Computed values

| formula | symmetry | system | functional | slab thickness between the outermost nuclei [Å] | shortest interatomic contact [Å] |
|---|---|---|---|---|---|
| Rb3RhH6(110) surface | No. 225 | slab thickness = 12.2 Å | HSE06 | 11.25 | 1.632 |